Calculated properties

Task: estimate the r²SCAN result for RuCu3Ga5 (space group I-4m2) (at 5 GPa).
Answer: relative change in volume ΔV/V0 -3.954 %

Task: estimate the GGA-PBEsol result for FeCo2Ni9 (space group P4/mmm, No. 123) (under 2 GPa pressure).
Answer: relative change in volume ΔV/V0 -0.848 %

Task: estimate the HSE result for LaLuAl2O6 (space group P-3m1) (at 10 GPa).
Answer: relative change in volume ΔV/V0 -5.045 %

Q: What does HSE give for Tl3WO3F3 (space group R3, No. 146) (under 4 GPa pressure)?
A: The relative change in volume ΔV/V0 is -10.86 %.

Task: estimate the r2SCAN+D3(BJ) result for C6H16ClN (space group P31c, No. 159) (under 1 GPa pressure) (remark: doubtful: two programs disagree under rVV10).
Answer: relative change in volume ΔV/V0 -6.150 %

Task: estimate the r²SCAN result for Mn7Pd9 (space group I4/mmm, No. 139) (under 6 GPa pressure) (remark: not the ground state).
Answer: relative change in volume ΔV/V0 -3.658 %

Task: estimate the r²SCAN result for Hf3Mn2Ag (space group P4/mmm, No. 123) (under 10 GPa pressure).
Answer: relative change in volume ΔV/V0 -5.858 %

Task: estimate the r²SCAN result for InScPt2Ga2 (space group P-3m1) (at 5 GPa).
Answer: relative change in volume ΔV/V0 -3.970 %